the (100) AgInSe2 surface [P4/nmm, No. 129] (7.9-Å-thick slab) was studied in WC, where its calculated band gap E_g equals 0.15 eV. When bulk AgInSe2 (I-42d) is measured, the band gap is 1.23 eV (approximate).
the (100) CrSnO4 surface [Cmmm, No. 65] (13.0-Å-thick slab) was studied in DFT-PBEsol, where its calculated band gap E_g equals 0.00 eV.